Crystal; Case; Method; Remark; Thermochemical threshold energy at 0 K [eV]
gas-phase ion-pair formation e⁻ + SiHMe2Cl → SiHMe2⁺ + Cl⁻ + e⁻; -; CCSD(T)//ωB97X-D3(BJ); not checked against measurements; 8.15
gas-phase dissociative ionization e⁻ + In(SiMe3)Cl2 → In(SiMe3)Cl⁺ (rearranged) + Cl + 2 e⁻; -; B2GP-PLYP-D3(BJ)//ωB97X-D3(BJ); not checked against measurements; 8.77
gas-phase dissociative electron attachment e⁻ + Al(Me-amd) → Al + Me-amd⁻; Me-amd: N,N'-dimethylacetamidinato; CCSD(T)//ωB97X-D3(BJ); not checked against measurements; 2.66
the gas-phase dissociative electron attachment e⁻ + SiOFBr → SiOBr⁻ + F; -; CCSD(T)//ωB97X-D3(BJ); not checked against measurements; 2.81
appearance of Cl⁺ from gaseous MoOClI under electron impact (co-products: MoOI + 2 e⁻); -; ωB97M-V//ωB97X-D3(BJ); not checked against measurements; 17.43
dissociative ionization of gaseous Sn(OH)2 to Sn(OH)⁺ + OH + 2e⁻ by electron impact; -; CCSD(T)//ωB97X-D3(BJ); not checked against measurements; 10.86
the gas-phase ion-pair formation e⁻ + BH(OtBu) → B(OtBu)⁺ (as loosely held pieces) + H⁻ + e⁻; -; B2GP-PLYP-D3(BJ)//ωB97X-D3(BJ); not checked against measurements; 9.84
dissociative (e,2e) ionization of gas-phase Li(OAc) to Li⁺ and neutral OAc; -; PBE0-D3(BJ)//ωB97X-D3(BJ); not checked against measurements; 10.46